Task: estimate the r²SCAN result for Ni₂Pd₄Cu₃Sn₃ (space group No. 156) (P = 6 GPa).
Answer: mean density of states in a window of roughly ±0.4 eV centred on E_F 0.437 states/eV per atom

Q: What does r2SCAN+D3(BJ) give for Y₃Sc₂SiTe₅ (space group No. 12) ((010) in-plane biaxial strain of +1.6%)?
A: The mean density of states in a window of roughly ±0.4 eV centred on E_F is 0.310 states/eV per atom, the strain energy E_s is 6.376 meV per atom and the average in-plane normal stress (+ tensile, − compressive) is 2.082 GPa.

Task: estimate the r²SCAN result for Sc₃PSe₂ (space group No. 15) (lattice parameters set to Sc₃PS₂ values).
Answer: mean density of states in a window of roughly ±0.4 eV centred on E_F 0.388 states/eV per atom

Task: estimate the r²SCAN result for NiGe4 (space group P3121) (remark: doubtful: the average over energy may be far from the value at the Fermi level itself, and can even change the other way).
Answer: mean density of states in a window of roughly ±0.4 eV centred on E_F 0.364 states/eV per atom

Q: What does r²SCAN give for TaW₃Se₈ (space group No. 25)?
A: The mean density of states in a window of roughly ±0.4 eV centred on E_F is 0.253 states/eV per atom.

Task: estimate the HSE06 result for ZrNbSe₃Te (space group No. 6) ((001) in-plane biaxial strain of -3%).
Answer: mean density of states in a window of roughly ±0.4 eV centred on E_F 0.381 states/eV per atom

Q: What does rMS-RPBEl give for Sn₂GePb₅ (space group No. 44)?
A: The mean density of states in a window of roughly ±0.4 eV centred on E_F is 0.238 states/eV per atom.

Q: What does LDA give for C4N5S3 (space group P-1) (at 6 GPa)?
A: The mean density of states in a window of roughly ±0.4 eV centred on E_F is 0.139 states/eV per atom.